DFT results

- Sc$_6$SnSb$_2$Se$_3$ in C2/m, monoclinic: r2SCAN ΔE$_f$ -1.38 eV atom⁻¹